Calculated properties

1. RbCrCl3(110) surface in #15, t_film = 12.0 Å: HSE06 (remark: not the ground state) ionization potential 5.31 eV
2. MgCuP(10-10) surface in #189, t_film = 10.9 Å: HSE06 ionization potential 3.11 eV
3. RbNaCdO2, (001) film, ≈7-Å-thick layer with the outermost Rb substituted by Cs, indices in the ordered crystal's lattice basis: LDA ionization potential 3.65 eV
4. BaSiSe3(001) surface in #12, t_film = 5.3 Å: HSE06 ionization potential 5.82 eV
5. BaZnSe2(101) surface in #84, t_film = 12.8 Å: PBEsol ionization potential 5.33 eV
6. SrH2PbO2Br2 in Cm, (010) surface, 10.1 Å film: PBEsol ionization potential 5.59 eV
7. MgBe2Te3 in Cc, (010) surface, 18.9 Å film: HISS ionization potential 6.04 eV
8. Ga2AlNAs2(010) surface in #8, t_film = 7.5 Å: PBEsol ionization potential 5.23 eV
9. HgGa2Po4(101) surface in #121, t_film = 11.0 Å: PBEsol ionization potential 4.63 eV
10. Sr2CdTeO6(010) surface in #12, t_film = 11.5 Å: r²SCAN+D4 ionization potential 6.31 eV
11. Ta2AlO6(100) surface in #136, t_film = 9.3 Å: r²SCAN+rVV10 ionization potential 4.96 eV
12. SrCO3(010) surface in #11, t_film = 10.1 Å: PBEsol ionization potential 6.10 eV
13. Ag2TeS3(010) surface in #9, t_film = 11.4 Å: PBEsol ionization potential 5.09 eV
14. Y2Ge3N4O3(100) surface in #113, t_film = 7.8 Å: r²SCAN+D3(BJ) ionization potential 4.77 eV
15. CsNa2Bi(0001) surface in #164, t_film = 11.4 Å: r²SCAN+SOC ionization potential 1.44 eV
16. SnGeSe2 in #14, sheet, number of layers: 2: r²SCAN+rVV10 ionization potential 4.84 eV
17. Pb4SnSe2Te3 in C2/m, (010) surface, 8.9 Å film: HISS ionization potential 5.14 eV
18. W2SeTe3, sheet: HSE06 (remark: doubtful) ionization potential 5.00 eV
19. Na2PtI6 in #148, sheet, number of layers: 2: HLE17 ionization potential 7.71 eV
20. Ga2PSb(11-20) surface in #156, t_film = 8.1 Å: PBEsol ionization potential 4.96 eV
21. ScBiO3(001) surface in #14, t_film = 7.5 Å: PBEsol ionization potential 5.77 eV
22. Rb2MnHgCl6(10-10) surface in #148, t_film = 8.4 Å: r²SCAN+rVV10 (remark: not the ground state) ionization potential 5.59 eV
23. MgTlO6I in P312, (11-20) surface, 5.2 Å film: r2SCAN ionization potential 7.62 eV
24. SrS2O6, sheet: HLE16 ionization potential 10.03 eV
25. ZnTiN2 in Pna21, (010) surface, 16.2 Å film: r2SCAN ionization potential 4.61 eV
26. Sn4PtS8Se2 in #8, sheet, number of layers: 2: OFR2 (remark: doubtful: the reference from which the result counts may be unsound) ionization potential 6.12 eV
27. RuCoPbO6(11-20) surface in #149, t_film = 5.0 Å: r2SCAN ionization potential 6.08 eV
28. CaPSe3 in P21/c, (110) surface, 9.0 Å film: vdW-DF2 ionization potential 5.64 eV
29. LuTeH(11-20) surface in #187, t_film = 3.9 Å: PBEsol ionization potential 5.52 eV
30. Sb2Te3(110) surface in #43, t_film = 9.5 Å: PBEsol ionization potential 4.54 eV
31. CsRbO(11-20) surface in #160, t_film = 8.2 Å: MGGAC ionization potential 1.78 eV
32. AlP3, (10-11) film, ≈10 Å thick, Al → Ga substitution at the outermost Al sites: HSE06 (remark: doubtful: this k-mesh is coarse for a metal) ionization potential 4.89 eV